DFT results

[scalar-relativistic r²SCAN] neutral Y atom interacting with a neutral Xe atom in vacuum, lowest-energy electronic state found: excitation energy from the lowest to the next electron configuration found at 3.75 Å = 0.10 eV
[ωB97M-V//r²SCAN+rVV10] amorphous HfO2 surface with an OH density of 6.7 nm⁻², tetrakis(dimethylamido)hafnium adsorbed on a full inhibitor layer of benzenethiol (bound by PhSH + OH* → C6H5S* + H2O; 4.2 per nm²), in-plane cell area 1.19 nm² (remark: not checked against measurements; one patch of a glass that a learned potential made): molecular adsorption energy (negative if bound) = -0.83 eV
[r2SCAN meta-GGA] reduced-density amorphous InGaZnO4 (ρ = 5.24 g cm⁻³), hydroxyl's H at interstitial H (charge +1) (remark: such values missed their lab check, which had only other elements; a learned potential made the glass; some sites aren't minima in HSE06; some sites include a lasting rearrangement of the glass): ²H C_Q magnitude (mean of the 6 sites on O bonded to 2 In and 1 Zn) = 0.263 MHz, ²H C_Q magnitude (mean of the 3 sites on O bonded to 1 In and 1 Ga) = 0.264 MHz, size of the quadrupole coupling C_Q of ²H (mean over the 3 sites where its O is bonded to 1 In, 1 Ga and 1 Zn) = 0.271 MHz, ²H C_Q magnitude (mean of the 3 sites on O bonded to 1 In and 2 Zn) = 0.288 MHz
[harmonic transition-state theory on RPBE//rev-vdW-DF2] Mo(NH3)(OH)* → MoO(NH3)* + H* on the Mo/N-terminated β-Mo2N(001) surface: log10 k_fwd (s⁻¹) at 200 °C = 4.3, log10 k_fwd (s⁻¹) at 300 °C = 5.8, log10 k_fwd (s⁻¹) at 400 °C = 6.9, common logarithm of the rate constant of the back reaction in s⁻¹ per site, at 300 °C and unit coverages = -1.4
[optB88-vdW//rev-vdW-DF2] Ru(CH3CH(CH2)CH3)Cl3(ad) → RuCl3(ad) + CH3CH(CH2)CH3(ad) on RuAl(100) (Al-terminated) (remark: the same calculation in rev-vdW-DF2 missed its lab check): activation energy from the adsorbed reactant = 1.10 eV
[PBE0-D3(BJ)//ωB97X-D3(BJ)] gas-phase dissociative electron attachment e⁻ + GeMeCl3 → GeCl3⁻ + CH3 (remark: not checked against measurements): E_th (thermochemical, 0 K) = -0.49 eV
[RPBE//rev-vdW-DF2] the reaction SiHF3* → SiHF2* + F* on Si-terminated IrSi(011) (axes b < a < c) (remark: the path may rise further; only an estimate, as no saddle converged; further bonds break past the saddle; the reactant is unbound in this method, so this means little): activation energy from the adsorbed reactant = 0.35 eV
[r²SCAN+rVV10//rev-vdW-DF2] surface reaction CHCHCHCHCH_ads → CHCHCHCH_ads + CH_ads at the N/Ti-terminated (100) surface of TiN (remark: the same calculation in rev-vdW-DF2 missed its lab check): activation energy from the adsorbed reactant = 1.60 eV
[r²SCAN with spin–orbit coupling + Boltzmann transport with a constant mean free path] K4Au7Ge2 (R-3m), at the r2SCAN equilibrium geometry (remark: the same calculation in r2SCAN missed its lab check): ordinary R_H (B ∥ a, B → 0, 295 K) = -1.26 ×10⁻¹⁰ m³/C, ordinary part of the weak-field Hall coefficient at 295 K for H//c (R_H < 0 if electron-like) = -29.4 ×10⁻¹⁰ m³/C, direction-averaged ordinary low-field Hall coefficient R_H at 295 K (negative for electrons) = -10.6 ×10⁻¹⁰ m³/C
[scalar-relativistic ωB97M-V] neutral Ir atom interacting with a neutral Pt atom in vacuum, CM-frame energies, classical scattering off the repulsive wall of the lowest electronic state found (remark: not checked against measurements): momentum transfer cross-section σ_mt at a collision energy of 100 eV = 5.41 Å², momentum transfer cross-section σ_mt at a collision energy of 300 eV = 3.70 Å², momentum transfer cross-section σ_mt at a collision energy of 1000 eV = 2.25 Å², momentum transfer cross-section σ_mt at a collision energy of 3000 eV = 1.33 Å²
[r2SCAN meta-GGA] interstitial O in amorphous In-Ga-Zn oxide (In:Ga:Zn = 4:2:3), charge 0, as a peroxide ion, with O bonded to Ga at 1.92 Å, Zn at 2.08 Å, and O bonded to Zn at 1.94 Å, Zn at 1.99 Å (remark: a learned potential made the glass): interatomic distance in the O–O bond = 1.480 Å, maximum harmonic wavenumber ν̃_max of the defect atoms, host held fixed = 882 cm⁻¹, average net Bader charge on that O = -0.72 e
[transition-state theory on r²SCAN+rVV10] pristine Mo(110), tricarbonyl(cycloheptatriene)molybdenum adsorbed on a full inhibitor layer of 3-hexyne (bound by hexyne → C6H9* + ½ H2; 3.3 per nm²), less one molecule per cell,, in-plane cell area 1.54 nm² (remark: not checked against measurements; with estimated vibrations): 150 °C rate constant for desorption as the intact molecule, as log10(k/s⁻¹) = 12.2
[r2SCAN meta-GGA] 3C-SiC (F-43m) containing 1.8×10²¹ cm⁻³ of substitutional Te_C (3.7% of the C sublattice), periodically repeated neutral dopants, lattice constants fixed at the undoped r2SCAN values, no SOC (remark: not checked against measurements): theoretical bandgap of the undoped material = 1.720 eV
[HSE06-D3(BJ)//r²SCAN+rVV10] amorphous AlOF, ligand transfer F* + Si(CH3)4 → CH3* + SiF(CH3)3, which hands CH3 to a top Al atom (originally bonded to 4 F and 2 O), 1.39 nm² slab cell (remark: not checked against measurements; one site of one small amorphous model; the starting site has a lower form): ΔE_ads before reaction (negative if bound) = -0.70 eV, reaction energy before product desorption, relative to the separated reactants = 0.41 eV
[LAK on r²SCAN geometries] a-InZnO (In:Zn = 1:2), O atom (bonded to 2 In and 2 Zn; 2.96 Å from the defect) at interstitial H (charge -1; as a hydroxyl; nearest metals Zn at 2.3 Å, Zn at 2.4 Å, Zn at 2.5 Å, In at 2.8 Å and Zn at 3.0 Å) (remark: such values missed their lab check; a learned potential made the glass; metals trap two of the electrons, and in HSE06 such forms are almost never as stable as charge +1): ¹⁷O C_Q = 3.10 MHz
[ωB97M-V//ωB97X-D3(BJ)] reaction NbO2(OH)⁺(g) → NbO(OH)(g) + O⁺(g) (remark: not checked against measurements): dissociation energy D_0 = 10.36 eV